Simulation summary

The reaction C4H9S* → C4H8 + SH* at a full inhibitor layer of butanethiol (bound by BuSH → C4H9S* + H*; 3.6 per nm²) on bare CoSi2(111) slab with a Si-Co-Si top trilayer (surface cell area 1.10 nm²) was studied in r2SCAN+rVV10, where its interatomic distance across the newly formed H–S bond in the relaxed product equals 1.36 Å.